Ag₂AuMg₃ (P4/mmm) was studied in r2SCAN, where its DOS near EF (about ±0.2 eV) equals 0.279 states/eV per atom, its Drude plasma energy ħω_p averaged over directions equals 8.013 eV, its ωp (basal plane) equals 8.168 eV, its unscreened plasma frequency along c equals 7.696 eV, its ⟨ρλ⟩ (orientational average) equals 10.04 10⁻¹⁶ Ω m² and its in-plane ρλ product equals 9.648 10⁻¹⁶ Ω m². RhTi₂Si₂ (P4/mbm) was studied in r²SCAN+D3(BJ)-ATM, where its DOS near EF (about ±0.2 eV) equals 0.493 states/eV per atom.